Computed values

Formula & Symmetry & System & Method & Formation energy [eV] \\
\hline
CaMgIn & I4/mmm & neutral oxygen interstitial defect, 30-atom supercell, referenced to the pure elements & MACE-MPA-0 (machine-learned potential) & -4.60 \\
In2AlPAs2 & P-3m1 & neutral In-on-Al antisite, 24-atom cell, from the pure elements & DFT-r2SCAN & 0.34 \\